Computed values

HSE06@PBE gives orthorhombic ZnSiN2 [Pna2_1] (uniaxial [100] strain of +1.5%, laterally clamped) a computed min. direct gap of 5.126 eV.